First-principles data

Ga5In3TeSe7 (Cm, #8), ε_biax = +1.6% in the (100) plane by PBE+D4 => theoretical band gap 0.16 eV
MgPbF6 (P4/mmm), at 4.5 GPa by DFT (r2SCAN) => density of states within about 0.2 eV of the Fermi level 0.272 states/eV per atom
KCsCl2 (Cmcm, #63) by DFT (PBEsol) => lowest optical phonon at the zone centre (negative if imaginary) 28.19 cm⁻¹, mean electronic relative permittivity 2.535, long-wavelength refractive index (mean over directions) 1.592
GaTlSeTe (P4/mbm, #127) by MACE-MPA-0 (machine-learned potential) => highest zone-centre vibration of the computed cell 230.4 cm⁻¹, energy relative to the Fmmm order -8.105 meV/atom
BiTi3 (P63/mmc, #194) by DFT (PBEsol) => volume 18.0 Å³ per atom
NiTaHf (Amm2, #38) by DFT (PBE) => net magnetic moment 0.00 μB per atom
HfSn3Se8 (Pm-3m) by PET-MAD-S 1.6 (machine-learned potential) => volume 25.3 Å³ per atom
MoTiTa2S8 (Pmm2, #25), ε_biax = +1% in the (010) plane by r2SCAN+D3(BJ) => lattice constant a 3.305 Å, lattice constant b 12.14 Å, lattice constant c 5.787 Å, density 5.451 g/cm³, mean distance to the nearest neighbour 2.443 Å, shortest distance from Ta to its first shell of neighbours 2.457 Å